DFT results

HSE06 predicts that Hf₂V₃Ni [R3̄m, #166] (on the lattice of Ta2V3Ni) (remark: without LO-TO splitting) has a maximum zone-center phonon frequency (no LO-TO splitting) of 357 cm^-1.
r2SCAN gives NbRu₅Al₄ [P4/mmm, #123] (remark: without LO-TO splitting) a maximum zone-center phonon frequency (no LO-TO splitting) of 358 cm^-1.
rVV10 predicts that PtPdS₄ [P2₁/c, #14] (on the lattice of PtPdSe4) (remark: without LO-TO splitting) has a maximum zone-center phonon frequency (no LO-TO splitting) of 360 cm^-1.
r2SCAN predicts that digallium pentatelluride [I4/m, #87] (+1.2% shear strain between [001] and [110]) (remark: without LO-TO splitting) has a maximum zone-center phonon frequency (no LO-TO splitting) of 233 cm^-1.
r2SCAN gives In₅GaN₆ [P3m1, #156] (remark: without LO-TO splitting) a maximum zone-center phonon frequency (no LO-TO splitting) of 668 cm^-1.
MACE-MPA-0 (machine-learned potential) predicts that RbCuSeTe2 [C2/c] (on the lattice of RbAuSeTe2) (remark: without LO-TO splitting) has a maximum zone-center phonon frequency (no LO-TO splitting) of 217 cm^-1.
r2SCAN gives CdZn₅S₄Se₂ [P3m1, #156] (+6.75% shear strain between [0001] and [11-20]) (remark: without LO-TO splitting) a maximum zone-center phonon frequency (no LO-TO splitting) of 339 cm^-1.
r2SCAN gives Mo2AlC [R-3m] (remark: without LO-TO splitting) a maximum zone-center phonon frequency (no LO-TO splitting) of 629 cm^-1.